r2SCAN meta-GGA gives Zr8C4O (P-4m2, no. 115) a mean atomic volume of 15.8 Å³/atom. HSE06 hybrid DFT gives CsCrTe2 (R3m) a maximum local spin moment of 3.355 Bohr magnetons. r2SCAN meta-GGA gives Sr3Zn2Sn2 (Immm) a longest Zn bond length in the first coordination shell of 2.691 angstrom. DFT-LDA gives Sc2GeS (P3m1) an electronic DOS in a window of about ±0.2 eV centered on the Fermi energy of 0.649 states/eV per atom. PBEsol+DMFT predicts that V2Pt3S6Se4 (P3m1, no. 156) (in the Nb2Pt3S6Se4 lattice) has a max. long-lived d moment (PM state) of 1.192 Bohr magnetons, a largest instantaneous d-electron local moment of 2.027 Bohr magnetons and a quasiparticle mass enhancement factor m*/mb of 1.925. rev-vdW-DF2 predicts that GaB3N3P (Imm2, no. 44) (remark: doubtful) has an electronic DOS in a window of about ±0.2 eV centered on the Fermi energy of 0.303 states/eV per atom. Stillinger-Weber (force field) predicts that an isolated sheet of tungsten(IV) sulfide (strained -1% along both in-plane axes) has a ΔE vs. the undeformed cell of 2.822 meV per atom and an avg. in-plane σ2D (tension > 0) of -1.636 N/m. TPSSh gives ordered Be3Cd0.5Hg0.5Te4 (F-43m, no. 216) a calculated electronic band gap of 1.76 eV. rev-vdW-DF2 predicts that ZrTa2Se4Te2 (P3m1, no. 156) (in the ZrPt2Se4Te2 lattice) has an electronic DOS in a window of about ±0.2 eV centered on the Fermi energy of 0.688 states/eV per atom. DFT-LDA predicts that Y2ScInN (P4/mmm, no. 123) has an electronic DOS in a window of about ±0.2 eV centered on the Fermi energy of 0.455 states/eV per atom. MACE-MPA-0 (machine-learned potential) gives monostrontium ruthenate (P63mc, no. 186) (remark: without LO-TO splitting) a maximum zone-center phonon frequency (no LO-TO splitting) of 634 cm⁻¹. PET-OMat-S+D3(BJ) (machine-learned potential) predicts that InAlTeSe2 (Cm, no. 8) has a mean atomic volume of 27.5 Å³/atom. GGA-PBEsol gives Cu2MnSn (Fm-3m) (spins tetrahedral) a maximum local spin moment of 3.506 Bohr magnetons and an electronic DOS in a window of about ±0.4 eV centered on the Fermi energy of 0.451 states/eV per atom. In the lab, Cu2MnSn (Heusler, Fm-3m) shows an ordered moment of 4.1 μB (for Mn). HSEsol predicts that ScPt6Cd (P4/mmm, no. 123) has a frequency of the lowest Γ-point optical mode (negative values denote imaginary frequencies) of 84.52 cm⁻¹. GGA-PBEsol predicts that Hf4TeSe3 (C2) (+0.8% biaxial strain in the (010) plane) has a mean atomic volume of 20.1 Å³/atom. GGA-PBEsol gives PdPt3GeSi3 (R3m, no. 160) a formation energy per atom of -0.52 eV per atom. GGA-PBEsol gives Mg4La4CdHg3In4 (P-43m) (remark: doubtful: differences from other cells or methods may come from unequal k-meshes, smearings or other settings) an isotropic shear modulus μ (Hill approximation) of 15.58 GPa, an E_Hill of 42.71 GPa, an elastic constant C11 of 70.35 GPa, an elastic constant C12 of 47.42 GPa and an elastic constant C44 of 19.14 GPa. PBEsol+DMFT predicts that Ni5S (C2/m, no. 12) has a max. long-lived d moment (PM state) of 0.181 Bohr magnetons, a largest instantaneous d-electron local moment of 1.019 Bohr magnetons and a quasiparticle mass enhancement factor m*/mb of 1.711. PET-OMat-S (machine-learned potential) gives Co3Sb (Pm-3m) (remark: without LO-TO splitting) a maximum zone-center phonon frequency (no LO-TO splitting) of 256 cm⁻¹. GGA-PBEsol predicts that Cs2AgSbF6 (Fm-3m, no. 225) has a mean atomic volume of 19.5 Å³/atom. DFT-LDA predicts that NaCl-type neptunium monosulfide (remark: without LO-TO splitting) has a maximum zone-center phonon frequency (no LO-TO splitting) of 319 cm⁻¹. PET-OMat-S (machine-learned potential) predicts that Mg6FeCoC8 (P-1, no. 2) has an isotropic shear modulus μ (Hill approximation) of 50.69 GPa, an E_Hill of 123.7 GPa, a νH of 0.221, a polycrystalline longitudinal elastic wave velocity vl of 6.684 km/s, a transverse sound velocity vt of the polycrystalline aggregate of 4.003 km/s and a Debye temperature ΘD from the average sound velocity of 580.8 K. GGA-PBEsol gives CsAgS3 (C2/c, no. 15) an electron effective mass of 0.42 m_e. PET-OMat-S (machine-learned potential) predicts that MnGa2Al6 (P-62m, no. 189) has a formation energy per atom of -0.09 eV per atom. GGA-PBEsol gives Ga2B5N6P (R3m) (+2% biaxial strain in the (0001) plane) a calculated electronic band gap of 0.00 eV. r2SCAN meta-GGA predicts that LaIrBiO6 (P-31c, no. 163) has an electronic DOS in a window of about ±0.4 eV centered on the Fermi energy of 0.318 states/eV per atom, a spin polarization ratio near the Fermi energy of -62.37 % and a maximum local spin moment of 0.681 Bohr magnetons. GGA-PBEsol predicts that RbRaF6 (P-3, no. 147) has a formation energy per atom of -2.04 eV per atom. PET-OMat-S (machine-learned potential) gives CaMgMnGa2 (P4/mmm, no. 123) a frequency of the lowest Γ-point optical mode (negative values denote imaginary frequencies) of -27.10 cm⁻¹. DFT-LDA gives rock-salt zirconium(III) nitride (shear strain of +2.25% between the [001] and [110] directions) an electronic DOS in a window of about ±0.2 eV centered on the Fermi energy of 0.312 states/eV per atom, a Fermi velocity averaged over the Fermi surface of 10.60 10⁵ m/s, a ΔE vs. the undeformed cell of 1.841 meV per atom and a shearing stress (τ) of 2.498 GPa. r2SCAN+rVV10 predicts that SnGe6Se3Te4 (R3m) has a lattice constant a of 4.107 angstrom, a c-axis lattice parameter of 74.39 angstrom, a volumetric mass density of 5.966 g/cm3, an average distance from each atom to its closest neighbor of 2.776 angstrom, a distance from selenium to the closest atom in its first coordination shell of 2.681 angstrom and a longest Se bond length in the first coordination shell of 3.107 angstrom. rev-vdW-DF2 predicts that ordered PtS0.2Se1.6Te0.2 (P3m1, no. 156) ((0001) in-plane biaxial strain of +2%, no out-of-plane cell relaxation) (remark: doubtful) has an electronic DOS in a window of about ±0.4 eV centered on the Fermi energy of 0.336 states/eV per atom. DFT-LDA gives Rh8CuNi (P4/mmm) (at 4 GPa) an electronic DOS in a window of about ±0.2 eV centered on the Fermi energy of 1.370 states/eV per atom.